Computed values

HSE06 hybrid DFT run on Ta4NbV3C8 in Pmm2, Vac_C^0 (site 3 of 6), 32-atom supercell finished: DOS within ~0.4 eV of EF = 0.314 states/eV per atom
HSE06 hybrid DFT run on GdRu2Si2 in I4/mmm, Ga substituting for Si, 25% Ga finished: DOS within ~0.4 eV of EF = 0.315 states/eV per atom, near-EF spin polarization = 12.15 %, net spin magnetic moment per cell = 14.79 μ_B, maximum spin magnetic moment on a single atom = 7.208 μ_B
HSEsol run on BaAg2Sn2 in I4/mmm finished: DOS within ~0.4 eV of EF = 0.323 states/eV per atom
DFT (PBEsol) run on MnCo2Ga4 in P4/mmm, V_Mn^0, 28-atom supercell (remark: doubtful: it relaxed to a cell whose proportions differ from the given one's by over 8%) finished: DOS within ~0.4 eV of EF = 0.590 states/eV per atom, near-EF spin polarization = -3.34 %, net spin magnetic moment per cell = 2.841 μ_B, maximum spin magnetic moment on a single atom = 2.251 μ_B
DFT (PBEsol) run on NbPt3Ni8 in P3m1, B_i^0, 36-atom supercell finished: DOS within ~0.4 eV of EF = 1.278 states/eV per atom, near-EF spin polarization = -21.58 %, net spin magnetic moment per cell = 7.394 μ_B, maximum spin magnetic moment on a single atom = 0.463 μ_B
AM05 run on ZrTiGe4 in F222 finished: DOS within ~0.4 eV of EF = 0.374 states/eV per atom
r2SCAN meta-GGA run on NbSi7C8 in P-4m2, Ge substituting for Si (site 3 of 3), 1 in 14 finished: DOS within ~0.4 eV of EF = 0.263 states/eV per atom
HSE06 hybrid DFT run on CaPt4Ge2 in P42/mnm finished: DOS within ~0.4 eV of EF = 0.333 states/eV per atom